DFT results

Boltzmann equation in the hybrid HSE06 run on Nb2Ca4O9 (space group P-3c1, trigonal) finished: share of the lattice thermal conductivity that is tunnelling between modes at 300 K by the Boltzmann equation in HSE06 = 14.30 %, ratio of the best direction's lattice thermal conductivity to the worst's at 300 K by the Boltzmann equation in HSE06 = 1.16, lattice thermal conductivity in its worst direction at 300 K by the Boltzmann equation in HSE06 = 3.94 W/(m K), mean width of the phonons, as a share of their frequency, in HSE06 at 300 K = 2.4 %, mean lattice thermal conductivity in HSE06 at 300 K = 4.16 W/(m K)
Boltzmann equation in the hybrid HSE06 run on AlBN2 (space group Pmc21, orthorhombic) finished: share of the lattice thermal conductivity that is tunnelling between modes at 300 K by the Boltzmann equation in HSE06 = 0.29 %, ratio of the best direction's lattice thermal conductivity to the worst's at 300 K by the Boltzmann equation in HSE06 = 1.06, lattice thermal conductivity in its worst direction at 300 K by the Boltzmann equation in HSE06 = 75.80 W/(m K), mean width of the phonons, as a share of their frequency, at 300 K by the Boltzmann equation in HSE06 = 0.56 %, mean lattice thermal conductivity in HSE06 at 300 K = 78.5 W/(m K)
Boltzmann equation in the hybrid HSE06 run on chalcopyrite silver aluminium selenide finished: share of the lattice thermal conductivity that is tunnelling between modes at 300 K by the Boltzmann equation in HSE06 = 10.04 %, ratio of the best direction's lattice thermal conductivity to the worst's at 300 K by the Boltzmann equation in HSE06 = 1.18, lattice thermal conductivity in HSE06 at 300 K in the worst direction = 1.04 W/(m K), mean width of the phonons, as a share of their frequency, at 300 K by the Boltzmann equation in HSE06 = 3.89 %, mean lattice thermal conductivity at 300 K by the Boltzmann equation in HSE06 = 1.16 W/(m K)
Boltzmann equation in the hybrid HSE06 run on CaV2O5 (space group Pmmn) finished: share of the lattice thermal conductivity that is tunnelling between modes at 300 K by the Boltzmann equation in HSE06 = 5.74 %, mean width of the phonons, as a share of their frequency, at 300 K by the Boltzmann equation in HSE06 = 1.84 %
Boltzmann equation in the hybrid HSE06 run on mullite-type Al5O9B finished: share of the lattice thermal conductivity that is tunnelling between modes at 300 K by the Boltzmann equation in HSE06 = 7.56 %, ratio of the best direction's lattice thermal conductivity to the worst's at 300 K by the Boltzmann equation in HSE06 = 1.70, lattice thermal conductivity in its worst direction at 300 K by the Boltzmann equation in HSE06 = 6.88 W/(m K), mean width of the phonons, as a share of their frequency, at 300 K by the Boltzmann equation in HSE06 = 1.15 %, mean lattice thermal conductivity in HSE06 at 300 K = 9.4 W/(m K) [measured: thermal conductivity = 4.96 W/(m K) (ceramic, 298 K, 99% dense)]
Boltzmann equation in the hybrid HSE06 run on ZnNdAsO (space group P4/nmm, tetragonal) finished: share of the lattice thermal conductivity that is tunnelling between modes at 300 K by the Boltzmann equation in HSE06 = 1.96 %, ratio of the best direction's lattice thermal conductivity to the worst's at 300 K by the Boltzmann equation in HSE06 = 2.76, lattice thermal conductivity in its worst direction at 300 K by the Boltzmann equation in HSE06 = 2.86 W/(m K), mean width of the phonons, as a share of their frequency, at 300 K by the Boltzmann equation in HSE06 = 1.73 %, mean lattice thermal conductivity in HSE06 at 300 K = 6.2 W/(m K)
Boltzmann equation in the hybrid HSE06 run on Ta2HgO6 (space group Pbcn, orthorhombic) finished: share of the lattice thermal conductivity that is tunnelling between modes at 300 K by the Boltzmann equation in HSE06 = 24.66 %, ratio of the best direction's lattice thermal conductivity to the worst's at 300 K by the Boltzmann equation in HSE06 = 1.48, lattice thermal conductivity in HSE06 at 300 K in the worst direction = 1.98 W/(m K), mean width of the phonons, as a share of their frequency, at 300 K by the Boltzmann equation in HSE06 = 3.27 %, mean lattice thermal conductivity at 300 K by the Boltzmann equation in HSE06 = 2.61 W/(m K)
Boltzmann equation in the hybrid HSE06 run on CuInSeS (space group I212121) finished: share of the lattice thermal conductivity that is tunnelling between modes at 300 K by the Boltzmann equation in HSE06 = 2.00 %, ratio of the best direction's lattice thermal conductivity to the worst's at 300 K by the Boltzmann equation in HSE06 = 1.06, lattice thermal conductivity in its worst direction at 300 K by the Boltzmann equation in HSE06 = 5.46 W/(m K), mean width of the phonons, as a share of their frequency, at 300 K by the Boltzmann equation in HSE06 = 2.90 %, mean lattice thermal conductivity in HSE06 at 300 K = 5.59 W/(m K)
Boltzmann equation in the hybrid HSE06 run on Cu2CdSnTe2S2 (space group Fmm2) finished: share of the lattice thermal conductivity that is tunnelling between modes at 300 K by the Boltzmann equation in HSE06 = 2.67 %, ratio of the lattice thermal conductivity in HSE06 at 300 K in the best direction to that in the worst = 1.32, lattice thermal conductivity in HSE06 at 300 K in the worst direction = 2.80 W/(m K), mean width of the phonons, as a share of their frequency, in HSE06 at 300 K = 3.5 %, mean lattice thermal conductivity at 300 K by the Boltzmann equation in HSE06 = 3.29 W/(m K)
Boltzmann equation in the hybrid HSE06 run on ilmenite potassium metaantimonate finished: share of the lattice thermal conductivity that is tunnelling between modes at 300 K by the Boltzmann equation in HSE06 = 3.16 %, ratio of the best direction's lattice thermal conductivity to the worst's at 300 K by the Boltzmann equation in HSE06 = 3.50, lattice thermal conductivity in its worst direction at 300 K by the Boltzmann equation in HSE06 = 2.38 W/(m K), mean width of the phonons, as a share of their frequency, at 300 K by the Boltzmann equation in HSE06 = 1.67 %, mean lattice thermal conductivity in HSE06 at 300 K = 6.36 W/(m K)
Boltzmann equation in the hybrid HSE06 run on spinel magnesium orthogermanate finished: share of the lattice thermal conductivity that is tunnelling between modes at 300 K by the Boltzmann equation in HSE06 = 2.25 %, ratio of the best direction's lattice thermal conductivity to the worst's at 300 K by the Boltzmann equation in HSE06 = 1.00, lattice thermal conductivity in HSE06 at 300 K in the worst direction = 31.2 W/(m K), mean width of the phonons, as a share of their frequency, at 300 K by the Boltzmann equation in HSE06 = 0.87 %, mean lattice thermal conductivity at 300 K by the Boltzmann equation in HSE06 = 31.18 W/(m K)
Boltzmann equation in the hybrid HSE06 run on Cr2BaO4 (space group Pmmn, orthorhombic) finished: share of the lattice thermal conductivity that is tunnelling between modes at 300 K by the Boltzmann equation in HSE06 = 2.77 %, mean width of the phonons, as a share of their frequency, at 300 K by the Boltzmann equation in HSE06 = 0.79 %
Boltzmann equation in the hybrid HSE06 run on yttrium oxyorthogermanate (space group C2/c, monoclinic) finished: share of the lattice thermal conductivity that is tunnelling between modes at 300 K by the Boltzmann equation in HSE06 = 17.32 %, ratio of the best direction's lattice thermal conductivity to the worst's at 300 K by the Boltzmann equation in HSE06 = 1.28, lattice thermal conductivity in its worst direction at 300 K by the Boltzmann equation in HSE06 = 2.70 W/(m K), mean width of the phonons, as a share of their frequency, at 300 K by the Boltzmann equation in HSE06 = 2.23 %, mean lattice thermal conductivity in HSE06 at 300 K = 3.15 W/(m K)
Boltzmann equation in the hybrid HSE06 run on LaTmO3 (space group Pnma) finished: share of the lattice thermal conductivity that is tunnelling between modes at 300 K by the Boltzmann equation in HSE06 = 21.70 %, ratio of the best direction's lattice thermal conductivity to the worst's at 300 K by the Boltzmann equation in HSE06 = 1.05, lattice thermal conductivity in its worst direction at 300 K by the Boltzmann equation in HSE06 = 2.22 W/(m K), mean width of the phonons, as a share of their frequency, at 300 K by the Boltzmann equation in HSE06 = 5.28 %, mean lattice thermal conductivity in HSE06 at 300 K = 2.29 W/(m K)
Boltzmann equation in the hybrid HSE06 run on HgMg3Te4 (space group P-43m, cubic) finished: share of the lattice thermal conductivity that is tunnelling between modes at 300 K by the Boltzmann equation in HSE06 = 2.89 %, ratio of the best direction's lattice thermal conductivity to the worst's at 300 K by the Boltzmann equation in HSE06 = 1.00, lattice thermal conductivity in its worst direction at 300 K by the Boltzmann equation in HSE06 = 3.01 W/(m K), mean width of the phonons, as a share of their frequency, at 300 K by the Boltzmann equation in HSE06 = 1.60 %, mean lattice thermal conductivity in HSE06 at 300 K = 3 W/(m K)
Boltzmann equation in the hybrid HSE06 run on vanadium(III) oxyfluoride (space group Pmn21, orthorhombic) finished: share of the lattice thermal conductivity that is tunnelling between modes at 300 K by the Boltzmann equation in HSE06 = 5.77 %, mean width of the phonons, as a share of their frequency, in HSE06 at 300 K = 1.2 %